First-principles data

Calculations on F-43m GaAs(110) on Pnma LaFeO3(100) with r2SCAN+rVV10 yield a work of separation of 1.35 J/m², a shortest distance across of 1.95 Å and an interface dipole of 1.24 eV.
With r2SCAN+rVV10, we obtain for R-3c Ga2O3(01-12) on Pnma YScO3(110) a work of separation of 2.11 J/m², a shortest distance across of 1.86 Å and an interface dipole of 1.34 eV.
Calculations on a P-4m2 Ga2AsP(112) [zincblende (110)]/P-4m2 AlGaAs2(112) [zincblende (110)] junction, fit 3 with r2SCAN+rVV10 yield a work of separation of 1.86 J/m², a shortest distance across of 2.38 Å and an interface dipole of 0.06 eV.
With r2SCAN+rVV10, we obtain for a Pnma YF3(010)/I-42d CuGaSe2(110) junction a work of separation of 0.33 J/m², a shortest distance across of 1.89 Å and an interface dipole of -0.27 eV.
Calculations on a F-43m GaN(110)/Fm-3m PbS(100) junction with r2SCAN+rVV10 yield a work of separation of 0.87 J/m², a shortest distance across of 2.30 Å and an interface dipole of 0.89 eV.
Calculations on TaSi2(10−11) (C40 structure) with a Pt3Sn(111) overlayer with r2SCAN+rVV10 (remark: this method failed its lab check) yield a work of separation of 3.51 J/m², a work of adhesion (at most twice the metal's surface energy) of 3.42 J/m² and a contact angle of 0 degrees.
With r2SCAN+rVV10, we obtain for Pm-3m LaZn(110) on Pnma ScAlO3(001) (remark: this method failed a lab check: work of separation) a work of separation of 1.89 J/m².
With r2SCAN+rVV10, we obtain for Pm-3m YZn(110) on Fm-3m MgO(100) (remark: this method failed a lab check: work of separation) a work of separation of 0.84 J/m².
Calculations on a F-43m BeS(110)/I-42d CuInS2(101) junction with r2SCAN+rVV10 yield a work of separation of 0.78 J/m², a shortest distance across of 2.05 Å and an interface dipole of -0.61 eV.
With r2SCAN+rVV10, we obtain for I4mm BaSrTi2O6(100) [perovskite (110)] on F-43m GaN(110) a work of separation of 1.92 J/m² and a shortest distance across of 1.88 Å.
With r2SCAN+rVV10, we obtain for a Pm-3m TiIr3(110)/Pnma LaRhO3(100) junction (remark: this method failed a lab check: work of separation) a work of separation of 3.23 J/m².
With r2SCAN+rVV10, we obtain for a P-3m1 TiSe2(0001)/Fm-3m BaF2(110) junction (remark: this method failed a lab check: work of separation) a work of separation of 0.25 J/m².